Calculated properties

* Sc3TaPt12 [P4/mmm]: r2SCAN-L near-Fermi-level density of states (DOS, window half-width ≈ 0.4 eV) 0.469 states/eV per atom
* TiPt2Cu [P4/mmm]: r2SCAN+SOC near-Fermi-level density of states (DOS, window half-width ≈ 0.2 eV) 0.346 states/eV per atom, ⟨vF⟩ 5.231 10⁵ m/s
* Ga2Al2B3P7 [No. 8], neutral B-site vacancy (V_B) (site 1 of 3), supercell size: 42 atoms: r²SCAN average outward displacement of the defect's nearest neighbors 0.219 Å, largest host-atom relaxation distance 0.320 Å
* PdNb2S6 [No. 12], substitutional Te on the S site (Te_S) (site 2 of 3), substituted fraction x = 1/18: r2SCAN+D3(BJ) lattice parameter along the a axis 12.05 Å, lattice parameter b 3.295 Å, c-axis length 10.18 Å, average bond length at the dopant site (3 nearest neighbors) 2.717 Å, per-atom volume change ΔV/V0 3.586 %